First-principles data

Q: What does r²SCAN+rVV10 give for SiH2(NEt2)2 adsorbed on fluorinated monoclinic ZrO2(-111), with 18.0 F per nm² (coverage 0.75 per nm², intact) (remark: the surface is metastable, as it has a lower form; a bond of the surface opens)?
A: The shortest H_ads–Zr_surf bond distance is 2.19 Å, the maximum adsorption-induced Si–H bond length change is 0.051 Å and the maximum adsorption-induced Si–N bond length change is -0.020 Å.